Simulation summary

formula  space group  theory  mean spins with what they induce (Ru) [μB]
cubic perovskite BaRuO3  Pm-3m  r2SCAN  2.18